NaCaAgO2 [I4mm]
functional: LAK
computed direct band gap: 2.40 eV

monoclinic Hg2O5Si2 [No. 5]
functional: HSE06
computed direct band gap: 4.34 eV